InNbO₄ in P2/c | r2SCAN+D3 | computed band gap: 3.80 eV
Sc₃CrO₆ in R-3 | vdW-DF3-opt2 | volume: 11.3 Å³/atom
scheelite-type SrWO₄, single point on the r2SCAN geometry | DD-r2SCANH with spin-orbit coupling | computed least direct gap: 7.55 eV
karrooite (MgTi₂O₅) | revPBE+D3 | formation energy: -2.91 eV/atom; vs experiment: formation enthalpy = -2508.1 kJ/mol (298 K)